Simulation summary

At the PBEsol level, a nanosheet of VMoS4 (in-plane uniaxial ε = +2%, ⊥ shortest lattice translation) shows a lattice constant a of 3.125 Å, a cell parameter along the b axis of 5.559 Å, an average distance from each atom to its closest neighbor of 2.355 Å, a height difference Δz between the highest and lowest atoms of 3.035 Å, a distance from molybdenum to the closest atom in its first coordination shell of 2.386 Å and a longest Mo bond length in the first coordination shell of 2.396 Å.

According to r2SCAN, Ir2TiHfSi4 (space group Pm) (at p = 6 GPa) has a lattice constant a of 4.660 Å, a cell parameter along the b axis of 3.823 Å, a c-axis length of 6.396 Å, a volumetric mass density of 10.54 g/cc, an average distance from each atom to its closest neighbor of 2.400 Å and a distance from hafnium to the closest atom in its first coordination shell of 2.443 Å.

According to r2SCAN+D3(BJ), Hf4S5SeTe2 (space group P3m1) (at p = 2 GPa) has a lattice constant a of 3.583 Å, a c-axis length of 24.98 Å, a volumetric mass density of 7.228 g/cc, an average distance from each atom to its closest neighbor of 2.605 Å and an average of the 6 shortest interatomic distances from the Hf site of 2.642 Å.

According to PBEsol, TiZrEu2O6 (space group P4/mmm) has a lattice constant a of 4.020 Å, a c-axis length of 7.983 Å, a volumetric mass density of 6.937 g/cc and an average distance from each atom to its closest neighbor of 2.123 Å.

According to LDA, GeSi2O6 (space group C222) (-1% biaxial strain in the (001) plane) has a lattice constant a of 5.060 Å, a cell parameter along the b axis of 8.895 Å, a c-axis length of 5.716 Å, a volumetric mass density of 2.902 g/cc, an average distance from each atom to its closest neighbor of 1.619 Å and a distance from oxygen to the closest atom in its first coordination shell of 1.603 Å.

At the r2SCAN+D3(BJ) level, In8Te2Se3S3 (space group Cm) shows a lattice constant a of 17.12 Å, a cell parameter along the b axis of 4.049 Å, a c-axis length of 13.96 Å, a volumetric mass density of 5.205 g/cc, an average distance from each atom to its closest neighbor of 2.629 Å and an angle between the a and c axes of the conventional cell of 96.79 °.

According to PBEsol, MoTiN2 (space group P-3m1) (at p = 15 GPa) has a lattice constant a of 2.789 Å, a c-axis length of 5.475 Å, a volumetric mass density of 7.735 g/cc, an average distance from each atom to its closest neighbor of 2.099 Å, a distance from nitrogen to the closest atom in its first coordination shell of 2.084 Å and a longest N bond length in the first coordination shell of 2.144 Å.

According to LDA, Ni (space group I4/mmm) (at 8 GPa) has a lattice constant a of 2.832 Å, a c-axis length of 2.451 Å, a volumetric mass density of 9.914 g/cc, an average distance from each atom to its closest neighbor of 2.348 Å, a distance from nickel to the closest atom in its first coordination shell of 2.348 Å and a longest Ni bond length in the first coordination shell of 2.451 Å. In the lab, Ni (Fm-3m) at ambient pressure shows a density of 8.9 g/cm³ (fibre).

According to PBE+U, Cr2Cd2O5 (space group Ima2) has a lattice constant a of 14.84 Å, a cell parameter along the b axis of 5.525 Å and a c-axis length of 5.559 Å.

According to PBE+U, manganese(II) tetraborate (space group Pmn21) has a lattice constant a of 10.74 Å, a cell parameter along the b axis of 4.413 Å and a c-axis length of 4.219 Å.

At the PBE+U level, V3CuCs2F12 (space group C2/m) shows a lattice constant a of 12.90 Å, a cell parameter along the b axis of 7.523 Å, a c-axis length of 7.717 Å and an angle between the a and c axes of the conventional cell of 125.0 °.

According to PBEsol, TaTiSi2 (space group R-3m) (-1% biaxial strain in the (0001) plane) has a lattice constant a of 3.536 Å, a c-axis length of 18.00 Å, a volumetric mass density of 7.286 g/cc, an average distance from each atom to its closest neighbor of 2.522 Å, a distance from titanium to the closest atom in its first coordination shell of 2.511 Å and a longest Ti bond length in the first coordination shell of 2.511 Å.

At the PBEsol level, LiNaB2F8 (space group Amm2) shows a lattice constant a of 6.589 Å, a cell parameter along the b axis of 6.520 Å, a c-axis length of 6.340 Å, a volumetric mass density of 2.482 g/cc and an average distance from each atom to its closest neighbor of 1.533 Å.

At the PBE level, magnesium metagermanate (space group I4/mcm) shows a lattice constant a of 5.184 Å, a c-axis length of 7.384 Å, a volumetric mass density of 4.851 g/cc, an average distance from each atom to its closest neighbor of 1.954 Å, a distance from magnesium to the closest atom in its first coordination shell of 2.234 Å and a longest Mg bond length in the first coordination shell of 2.234 Å. As measured, MgGeO3 (ilmenite, R-3) has a density of 4.97 g/cm³.

According to PBE, Hf2Ti3N5 (space group R-3m) has a lattice constant a of 3.109 Å, a c-axis length of 37.59 Å, a volumetric mass density of 9.034 g/cc, an average distance from each atom to its closest neighbor of 2.176 Å, a distance from hafnium to the closest atom in its first coordination shell of 2.215 Å and a longest Hf bond length in the first coordination shell of 2.223 Å.

At the PBE level, K5NBr2 (space group P4/mmm) (at p = 2 GPa) shows a lattice constant a of 4.634 Å, a c-axis length of 11.36 Å, a volumetric mass density of 2.514 g/cc, an average distance from each atom to its closest neighbor of 3.040 Å, a distance from potassium to the closest atom in its first coordination shell of 2.804 Å and a longest K bond length in the first coordination shell of 3.724 Å.

According to PBEsol, Co7Hf4Ge6 (space group Im-3m) (at p = 7.5 GPa) has a lattice constant a of 7.648 Å, a volumetric mass density of 11.60 g/cc, an average distance from each atom to its closest neighbor of 2.453 Å, a distance from cobalt to the closest atom in its first coordination shell of 2.372 Å, a longest Co bond length in the first coordination shell of 2.420 Å and a relative volume change of -3.514 %.

According to PBEsol, praseodymium hexaboride (space group Pm-3m) has a lattice constant a of 4.101 Å, a volumetric mass density of 4.954 g/cc and an average distance from each atom to its closest neighbor of 1.830 Å. Measurements on PrB6 (Pm-3m) find a = 4.129 Å (CaB6 type) and a density of 4.86 g/cm³.

At the PBEsol level, Hg3Sb (space group Pmmm) (at p = 2 GPa) (remark: doubtful: the cells may differ in a second way, such as a distortion that only some of them made, so their differences needn't come from the stated change) shows a lattice constant a of 3.172 Å, a cell parameter along the b axis of 5.447 Å, a c-axis length of 5.447 Å, an average distance from each atom to its closest neighbor of 3.152 Å, a distance from antimony to the closest atom in its first coordination shell of 3.152 Å and a longest Sb bond length in the first coordination shell of 3.172 Å.

According to PBE, Ge3Sn3Si2 (space group Cm) (at p = 1.5 GPa) has a lattice constant a of 10.45 Å, a cell parameter along the b axis of 4.224 Å, a c-axis length of 10.19 Å, a volumetric mass density of 4.654 g/cc, an average distance from each atom to its closest neighbor of 2.503 Å and a distance from tin to the closest atom in its first coordination shell of 2.584 Å.

At the PBE level, Dy3Co4Al4 (space group I-43m) shows a lattice constant a of 7.290 Å.

At the PBE level, Al4Cu2CoIr (space group Cmm2) shows a lattice constant a of 5.068 Å, a cell parameter along the b axis of 8.035 Å, a c-axis length of 5.155 Å, a volumetric mass density of 7.691 g/cc, an average distance from each atom to its closest neighbor of 2.530 Å and a distance from cobalt to the closest atom in its first coordination shell of 2.528 Å.

At the r2SCAN level, Ta5NbRu6 (space group C2/m) (at 6 GPa) shows a lattice constant a of 12.86 Å, a cell parameter along the b axis of 4.284 Å, a c-axis length of 7.999 Å, a volumetric mass density of 14.32 g/cc, an average distance from each atom to its closest neighbor of 2.686 Å and a distance from ruthenium to the closest atom in its first coordination shell of 2.642 Å.

According to PBEsol, MgZn7Te8 (space group Pm) (+1.6% uniaxial strain along [100]) has a lattice constant a of 7.591 Å, a cell parameter along the b axis of 4.284 Å, a c-axis length of 14.17 Å, a volumetric mass density of 5.416 g/cc, an average distance from each atom to its closest neighbor of 2.640 Å and a distance from magnesium to the closest atom in its first coordination shell of 2.733 Å.